Compound; Space group; System; Method; ΔE_f [eV]
NaNdTiO₄; P4̄2₁m, no. 113; V_O⁰ center, O-rich growth conditions; r2SCAN; 6.0